Computed values

crystal	space group	functional	density of states within about 0.2 eV of the Fermi energy [states/eV per atom]
Ti3MoAl4	C2	BEEF-vdW	0.880
MnP-type VS	-	HISS	0.341